{"compound": "orthorhombic PbCd3SeTe3", "space_group": "Pmm2", "system": "+0.5% biaxial strain in the (001) plane", "method": "PET-OMat-S (machine-learned potential)", "energy relative to the unstrained cell [meV/atom]": 0.142, "mean in-plane stress, positive in tension [GPa]": 0.115}
{"compound": "rhombohedral Ge6Si3C", "space_group": "R3m", "system": "+2.4% biaxial strain in the (0001) plane, other dimensions held", "method": "PET-MAD-S 1.6 (machine-learned potential)", "energy relative to the unstrained cell [meV/atom]": 13.73, "mean in-plane stress, positive in tension [GPa]": 4.355}